{"formula": "titanium platinum nickel germanide (Ti4Pt3NiGe4)", "sg": "Amm2", "case": "neutral missing germanium atom (next to 4 Pt), 24 atoms/cell", "xc": "EV93", "computed largest eigenvalue gap in the neighborhood of the Fermi level [eV]": 0.206, "computed energy gap between occupied and unoccupied states [eV]": 0.000}
{"formula": "GeAs2Te4", "sg": "R-3m", "case": "Ti substituting for Ge, 1 in 4", "xc": "r²SCAN+rVV10", "cell length a [angstrom]": 4.091, "avg. dopant–NN distance (6 neighbors) [angstrom]": 2.838, "ΔV_atom/V_atom [%]": -0.196}